Calculated properties

Formula, Symmetry, Functional, Calculated least direct gap [eV]
Cl1 La1 O2 Pb1, "I4mm, No. 107", DFT-HSE06, 4.38